Computed values

* SnZn₂SiP₄ (space group I4̄, tetragonal), Sn_Si: the study of a defect (r2SCAN, against HSE06's band edges) ΔEf of the defect at midgap under optimal growth conditions for its formation 0.15 eV, mid-gap defect formation energy minimised over sites and allowed chemical potentials 0.15 eV
* NbTiC₂ (space group R3̄m, rhombohedral), pair: Nb Ti: a learned potential energy cost of the most favorable two-atom site exchange from a machine learning interatomic potential, in cells relaxed by that potential and not by DFT 0.00 eV, MLIP energy of the most stable alternative ordering relative to the crystal (smallest cells, or any cell if clearly below the crystal, relaxed with the MLIP but not DFT) -5 meV atom⁻¹
* BeY₅S₄ (space group I4/m, tetragonal): DFT (r2SCAN) elastic shear modulus 56 GPa, modulus of elasticity in tension 139 GPa
* Ga₃CuMg₃ (space group C2/m, monoclinic): DFT (r2SCAN) elastic shear modulus 29 GPa, modulus of elasticity in tension 75 GPa